formula  case  theory  remark  result
atomic C adlayer on N/Ti-terminated TiN(100)  simulation cell of 1.07 nm² in the surface plane  optB88-vdW//rev-vdW-DF2  not checked against measurements; the surface itself rearranges  integral formation energy per adsorbate at 5.6 nm⁻², CH₄(g)/H₂(g) references 3.29 eV; integral formation energy per adsorbate at 9.3 nm⁻², CH₄(g)/H₂(g) references 3.44 eV; integral formation energy per adsorbate at 11.2 nm⁻², CH₄(g)/H₂(g) references 3.53 eV
atomic P adsorbed on Si-terminated IrSi(011) (axes b < a < c)  simulation cell of 1.57 nm² in the surface plane  r2SCAN+rVV10//rev-vdW-DF2  not checked against measurements; the surface itself rearranges  integral formation energy per adsorbate at 16.5 nm⁻², PH₃(g)/H₂(g) references -0.49 eV
an adlayer of dmap on Si-terminated NiSi2(111)  1.15 nm² cell, dmap: 1-dimethylamino-2-propoxide  RPBE//rev-vdW-DF2  not checked against measurements  ΔEf per adsorbate at θ = 0.9 nm⁻² (ref. CH₄(g), H₂O(g), NH₃(g), H₂(g)) 5.07 eV; ΔEf per adsorbate at θ = 1.7 nm⁻² (ref. CH₄(g), H₂O(g), NH₃(g), H₂(g)) 5.22 eV; ΔEf per adsorbate at θ = 2.6 nm⁻² (ref. CH₄(g), H₂O(g), NH₃(g), H₂(g)) 5.31 eV; ΔEf per adsorbate at θ = 3.5 nm⁻² (ref. CH₄(g), H₂O(g), NH₃(g), H₂(g)) 5.56 eV; ΔEf per adsorbate at θ = 4.3 nm⁻² (ref. CH₄(g), H₂O(g), NH₃(g), H₂(g)) 6.07 eV; ΔEf per adsorbate at θ = 5.2 nm⁻² (ref. CH₄(g), H₂O(g), NH₃(g), H₂(g)) 6.59 eV
Al(CH₃)(ads) on Co(0001)  simulation cell of 0.85 nm² in the surface plane  RPBE//rev-vdW-DF2  not checked against measurements; at best metastable in rev-vdW-DF2; a forced packing, past saturation  E_form per adsorbate (mean, 11.8 nm⁻², reference states Al(s), CH₄(g), H₂(g)) 0.86 eV
an adlayer of atomic Cl on Al/Ir-terminated IrAl(110)  1.02 nm² cell  rev-vdW-DF2  not checked against measurements  E_f per adsorbate at 8.8 nm⁻² (average, referenced to Cl₂(g)) -1.77 eV; E_f per adsorbate at 11.7 nm⁻² (average, referenced to Cl₂(g)) -1.41 eV
adlayer of CHC on the Si-terminated (111) surface of C54 TiSi₂  simulation cell of 1.36 nm² in the surface plane  rev-vdW-DF2  not checked against measurements  integral formation energy per adsorbate at 0.7 nm⁻², CH₄(g)/H₂(g) references 2.88 eV; integral formation energy per adsorbate at 2.9 nm⁻², CH₄(g)/H₂(g) references 2.90 eV
layer of N(CH₃)₂ adsorbed on the (001) face of beta-Mo₂N terminated by both molybdenum and nitrogen  simulation cell of 1.08 nm² in the surface plane  RPBE//rev-vdW-DF2  not checked against measurements  adlayer formation energy per adsorbate at 6.5 nm⁻², from CH₄(g), NH₃(g) and H₂(g) 3.20 eV
CHC adsorbed on Al/Ru-terminated RuAl(110)  simulation cell of 1.01 nm² in the surface plane  r2SCAN+rVV10//rev-vdW-DF2  not checked against measurements; at best metastable in rev-vdW-DF2; a forced packing, past saturation; the slab's lower magnetic state isn't used  integral formation energy per adsorbate at 8.9 nm⁻², CH₄(g)/H₂(g) references 3.43 eV
SiH(ads) on Ru(0001)  simulation cell of 1.02 nm² in the surface plane  rev-vdW-DF2  -  integral formation energy per adsorbate at 14.7 nm⁻², SiH₄(g)/H₂(g) references -1.18 eV; integral formation energy per adsorbate at 15.7 nm⁻², SiH₄(g)/H₂(g) references -1.04 eV
NH₂ adsorbed on Al/Sc-terminated Al₃Sc(111)  simulation cell of 1.16 nm² in the surface plane  rev-vdW-DF2  not checked against measurements  integral formation energy per adsorbate at 11.2 nm⁻², NH₃(g)/H₂(g) references -0.67 eV; integral formation energy per adsorbate at 12.1 nm⁻², NH₃(g)/H₂(g) references -0.54 eV
an adlayer of N(CH3)2 on Si-terminated PtSi(011) (axes b < a < c)  1.58 nm² cell  optB88-vdW//rev-vdW-DF2  not checked against measurements; the surface itself rearranges; a forced packing, past saturation  adlayer formation energy per adsorbate at 6.3 nm⁻², from CH₄(g), NH₃(g) and H₂(g) 1.19 eV; adlayer formation energy per adsorbate at 7.6 nm⁻², from CH₄(g), NH₃(g) and H₂(g) 1.96 eV
an adlayer of atomic P on Si-terminated tetragonal MoSi2(112)  1.24 nm² cell  rev-vdW-DF2  not checked against measurements; the surface itself rearranges  integral formation energy per adsorbate at 7.3 nm⁻², PH₃(g)/H₂(g) references -0.78 eV
CHC adsorbed on Ni/Si-terminated NiSi(111)  simulation cell of 1.16 nm² in the surface plane  RPBE//rev-vdW-DF2  not checked against measurements; the surface itself rearranges; at best metastable in rev-vdW-DF2  integral formation energy per adsorbate at 8.6 nm⁻², CH₄(g)/H₂(g) references 4.16 eV
CH₃C adsorbed on Si/Ti-terminated Ti₅Si₃(0001)  simulation cell of 1.44 nm² in the surface plane  rev-vdW-DF2  not checked against measurements; at best metastable in rev-vdW-DF2; a forced packing, past saturation; the program warned about an electronic state  integral formation energy per adsorbate at 9.7 nm⁻², CH₄(g)/H₂(g) references 2.00 eV
an adlayer of SiH3 on Si-terminated tetragonal WSi2(112)  1.24 nm² cell  RPBE//rev-vdW-DF2  not checked against measurements  integral formation energy per adsorbate at 7.2 nm⁻², SiH₄(g)/H₂(g) references 0.07 eV; integral formation energy per adsorbate at 9.6 nm⁻², SiH₄(g)/H₂(g) references 0.42 eV
an adlayer of OH on Co/Si-terminated CoSi2(110)  1.21 nm² cell  rev-vdW-DF2  not checked against measurements; lies above a mixture of thinner and denser layers in rev-vdW-DF2  integral formation energy per adsorbate at 4.9 nm⁻², H₂O(g)/H₂(g) references -0.91 eV; integral formation energy per adsorbate at 6.6 nm⁻², H₂O(g)/H₂(g) references -0.88 eV
adlayer of (CH₃)₃CN on the Si-terminated (110) surface of Mo₃Si  simulation cell of 2.03 nm² in the surface plane  RPBE//rev-vdW-DF2  not checked against measurements; a forced packing, past saturation; lies above a mixture of thinner and denser layers in rev-vdW-DF2  adlayer formation energy per adsorbate at 4.4 nm⁻², from CH₄(g), NH₃(g) and H₂(g) 5.37 eV
NH adlayer on the Al-terminated γ-TiAl(110) surface  simulation cell of 1.37 nm² in the surface plane  rev-vdW-DF2  not checked against measurements; the surface itself rearranges; may be far too high, as forms that rebuild the surface were set aside  integral formation energy per adsorbate at 15.3 nm⁻², NH₃(g)/H₂(g) references -0.79 eV
an adlayer of CHC on Si-terminated Mo5Si3(110)  1.01 nm² cell  RPBE//rev-vdW-DF2  not checked against measurements  integral formation energy per adsorbate at 1.0 nm⁻², CH₄(g)/H₂(g) references 3.44 eV; integral formation energy per adsorbate at 3.0 nm⁻², CH₄(g)/H₂(g) references 3.59 eV; integral formation energy per adsorbate at 4.0 nm⁻², CH₄(g)/H₂(g) references 3.70 eV
atomic fluorine overlayer on the molybdenum (321) surface  simulation cell of 1.11 nm² in the surface plane  r2SCAN+rVV10//rev-vdW-DF2  may be too high, as it was run without spin  E_f per adsorbate at 0.9 nm⁻² (average, referenced to F₂(g)) -4.95 eV; E_f per adsorbate at 3.6 nm⁻² (average, referenced to F₂(g)) -4.96 eV; E_f per adsorbate at 5.4 nm⁻² (average, referenced to F₂(g)) -4.92 eV; E_f per adsorbate at 7.2 nm⁻² (average, referenced to F₂(g)) -4.75 eV; E_f per adsorbate at 10.8 nm⁻² (average, referenced to F₂(g)) -4.56 eV; E_f per adsorbate at 16.2 nm⁻² (average, referenced to F₂(g)) -4.23 eV
Nb/NbSi₂(101̄2) adlayer system with atomic Nb on the Si termination  simulation cell of 1.53 nm² in the surface plane  RPBE//rev-vdW-DF2  not checked against measurements; the surface itself rearranges; at best metastable in rev-vdW-DF2; lies above a mixture of thinner and denser layers in rev-vdW-DF2; may be far too high, as forms that rebuild the surface were set aside  E_form per adsorbate (mean, 11.7 nm⁻², μ_Nb = bulk Nb) 0.27 eV
CN(ads) on Ni(111)  simulation cell of 0.85 nm² in the surface plane  optB88-vdW//rev-vdW-DF2  not checked against measurements; the surface itself rearranges  adlayer formation energy per adsorbate at 5.9 nm⁻², from CH₄(g), NH₃(g) and H₂(g) 2.22 eV; adlayer formation energy per adsorbate at 7.1 nm⁻², from CH₄(g), NH₃(g) and H₂(g) 2.30 eV
adlayer of SiH on the Si-terminated (101̄2) surface of TaSi₂  simulation cell of 1.53 nm² in the surface plane  r2SCAN+rVV10//rev-vdW-DF2  not checked against measurements; the surface itself rearranges; at best metastable in rev-vdW-DF2  integral formation energy per adsorbate at 13.8 nm⁻², SiH₄(g)/H₂(g) references -0.15 eV; integral formation energy per adsorbate at 14.4 nm⁻², SiH₄(g)/H₂(g) references -0.09 eV
atomic aluminum overlayer on the iridium (211) surface  simulation cell of 1.09 nm² in the surface plane  r2SCAN+rVV10//rev-vdW-DF2  not checked against measurements; lies above a mixture of thinner and denser layers in rev-vdW-DF2  E_form per adsorbate (mean, 9.1 nm⁻², μ_Al = bulk Al) -1.92 eV; E_form per adsorbate (mean, 11.9 nm⁻², μ_Al = bulk Al) -1.69 eV; E_form per adsorbate (mean, 12.8 nm⁻², μ_Al = bulk Al) -1.56 eV